Compound  Space group  Theory  Result
TiBe  Pm3̄m  the RPA on formation and cohesion (on PBEsol's orbitals)  E_coh (RPA) 3.94 eV atom⁻¹
MgCuZn  Imma  the RPA on formation and cohesion (on PBEsol's orbitals)  E_coh (RPA) 2.09 eV atom⁻¹; ΔE_f^RPA -0.20 eV atom⁻¹